DFT results

Crystal; Symmetry; System; Theory; Result
MnFe2Ge; No. 166; ε_biax = +1.5% in the (0001) plane; SevenNet-0 (machine-learned potential); "elastic strain energy 6.210 meV atom⁻¹; average in-plane normal stress (+ tensile, − compressive) 5.596 GPa"
GaB3As2Sb2; P3m1; -1.6% uniaxial strain along [0001]; SevenNet-l3i5 (machine-learned potential); "elastic strain energy 2.506 meV atom⁻¹; uniaxial stress σ (positive in tension) -2.793 GPa"
Al2AsSb; No. 160; uniaxial strain ε = +1% along [11-20]; r²SCAN; "elastic strain energy 0.772 meV atom⁻¹; uniaxial stress σ (positive in tension) 0.950 GPa"
beta-ZrMo2O8; -; uniaxial strain ε = +1% along [100]; SevenNet-0 (machine-learned potential); "elastic strain energy 0.286 meV atom⁻¹; uniaxial stress σ (positive in tension) 0.678 GPa"
Al4B4N4As3P; No. 187; ε_biax = +3% in the (0001) plane; r2SCAN+D3(BJ)-ATM; "elastic strain energy 45.54 meV atom⁻¹; average in-plane normal stress (+ tensile, − compressive) 14.53 GPa"
InBi3Te3; R3m; +3% biaxial strain in the (0001) plane, other dimensions held; optB88-vdW; "elastic strain energy 7.804 meV atom⁻¹; average in-plane normal stress (+ tensile, − compressive) 1.416 GPa"
ZnSiO3; No. 44; ε_biax = +2% in the (010) plane, all other strains zero; PET-OMat-S (machine-learned potential); "elastic strain energy 11.91 meV atom⁻¹; average in-plane normal stress (+ tensile, − compressive) 10.02 GPa"
Ga4Sb3As; No. 8; ε_biax = -1% in the (001) plane; MACE-MPA-0 (machine-learned potential); "elastic strain energy 1.640 meV atom⁻¹; average in-plane normal stress (+ tensile, − compressive) -0.941 GPa"
CdZn2O3; No. 8; uniaxial strain ε = +3% along [100]; CHGNet 0.3.0 (machine-learned potential); "elastic strain energy 2.863 meV atom⁻¹; uniaxial stress σ (positive in tension) 2.264 GPa"
NiAs-type MoN; No. 194; uniaxial strain ε = -3% along [1-100]; PET-OMAD-S (machine-learned potential); "elastic strain energy 12.64 meV atom⁻¹; uniaxial stress σ (positive in tension) -15.03 GPa"
BaSrTi2O6; No. 225; ε_biax = +1.5% in the (110) plane, all other strains zero; PET-OMat-S+D3(BJ) (machine-learned potential); "elastic strain energy 7.100 meV atom⁻¹; average in-plane normal stress (+ tensile, − compressive) 5.855 GPa"
Y2PdInSn4; No. 123; uniaxially strained by +3% along [110], zero transverse strain; PET-OMat-S (machine-learned potential); "elastic strain energy 6.076 meV atom⁻¹; uniaxial stress σ (positive in tension) 2.576 GPa"